Computed values

[r²SCAN] CrMn2AlC (P4/mmm): CIELAB lightness = 73, redness (a*) = 2, CIE 1976 b* coordinate = 3, C*ab = 3
[r²SCAN] Ca2Ir2ZnGe3 (Cm): CIELAB lightness = 76, redness (a*) = 4, CIE 1976 b* coordinate = 10, C*ab = 11
[r²SCAN] Mg6In12Sn (R-3m): CIELAB lightness = 93, redness (a*) = 0.00, CIE 1976 b* coordinate = 0.00, C*ab = 0.00
[r²SCAN] VW3B4 (Pmm2): CIELAB lightness = 79, redness (a*) = 0.00, CIE 1976 b* coordinate = 3, C*ab = 3
[r²SCAN] La6Mg23Sb (Fm-3m): CIELAB lightness = 85, redness (a*) = 0.00, CIE 1976 b* coordinate = 5, C*ab = 5
[r²SCAN] La2Mn3Cu9As7 (P-6): CIELAB lightness = 77, redness (a*) = -1, CIE 1976 b* coordinate = 2, C*ab = 2
[r2SCAN+rVV10] Ca4Pt (Cmce): CIELAB lightness = 85, redness (a*) = 0.00, CIE 1976 b* coordinate = 6, C*ab = 6
[r²SCAN] Y5PdAl4 (P4/mmm): CIELAB lightness = 81, redness (a*) = 0.00, CIE 1976 b* coordinate = 2, C*ab = 2
[r²SCAN] NaAuGe (Imm2): CIELAB lightness = 75, redness (a*) = 2, CIE 1976 b* coordinate = -5, C*ab = 6
[r²SCAN] Mg7Rh3 (C2/m): CIELAB lightness = 79, redness (a*) = -3, CIE 1976 b* coordinate = 4, C*ab = 5
[r²SCAN] Ba2RhC2 (P-3m1): CIELAB lightness = 69, redness (a*) = -3, CIE 1976 b* coordinate = 1, C*ab = 4
[r²SCAN] ZrTaNi6 (P-6m2): CIELAB lightness = 82, redness (a*) = -2, CIE 1976 b* coordinate = -3, C*ab = 3
[r2SCAN+rVV10] BaMgPd (Cmcm): CIELAB lightness = 76, redness (a*) = 2, CIE 1976 b* coordinate = 1, C*ab = 2
[r2SCAN+rVV10] Sr4AlBi4 (P42/nmc): CIELAB lightness = 64, redness (a*) = -1, CIE 1976 b* coordinate = -5, C*ab = 5
[r²SCAN] CaPd2GaGe (P4/nmm): CIELAB lightness = 86, redness (a*) = -3, CIE 1976 b* coordinate = 13, C*ab = 13
[r²SCAN] Mg2PdAu4 (I4/mmm): CIELAB lightness = 84, redness (a*) = 2, CIE 1976 b* coordinate = 3, C*ab = 4
[r2SCAN+rVV10] Ti2AsTe2 (R-3m): CIELAB lightness = 72, redness (a*) = 1, CIE 1976 b* coordinate = -5, C*ab = 5
[r²SCAN] VAl14 (P42/mnm): CIELAB lightness = 91, redness (a*) = 0.00, CIE 1976 b* coordinate = -2, C*ab = 2
[r²SCAN] Mn2TaGa (Fm-3m): CIELAB lightness = 74, redness (a*) = 5, CIE 1976 b* coordinate = -3, C*ab = 6
[r²SCAN] Mg2RhZn (Cmcm): CIELAB lightness = 78, redness (a*) = -2, CIE 1976 b* coordinate = 6, C*ab = 6
[r²SCAN] La2Cu5Al5 (Pmmm): CIELAB lightness = 81, redness (a*) = 0.00, CIE 1976 b* coordinate = 0.00, C*ab = 1
[r²SCAN] Ni3AlB (P63/mmc): CIELAB lightness = 67, redness (a*) = 9, CIE 1976 b* coordinate = -5, C*ab = 10
[r²SCAN] NbNi6Zn (P4/mmm): CIELAB lightness = 85, redness (a*) = 3, CIE 1976 b* coordinate = 3, C*ab = 4
[r²SCAN] Cm3CoAl3Ge2 (P-62m): CIELAB lightness = 77, redness (a*) = 1, CIE 1976 b* coordinate = 0.00, C*ab = 1